HSE06 + SOC predicts that hole carriers in NbO7Y3 (space group C222_1) has a Seebeck coefficient at 300 K (doping 1e+18 per cm³) of 584 μV/K, a Seebeck coefficient at 300 K (doping 1e+19 per cm³) of 386 μV/K, a Seebeck coefficient at 300 K (doping 1e+20 per cm³) of 198 μV/K and a Seebeck coefficient at 300 K (doping 1e+21 per cm³) of 74 μV/K.

HSE06 + SOC gives hole carriers in Mg2S4Sn (space group Pnma) a Seebeck coefficient at 300 K (doping 1e+18 per cm³) of 608 μV/K, a Seebeck coefficient at 300 K (doping 1e+19 per cm³) of 412 μV/K, a Seebeck coefficient at 300 K (doping 1e+20 per cm³) of 236 μV/K and a Seebeck coefficient at 300 K (doping 1e+21 per cm³) of 89 μV/K.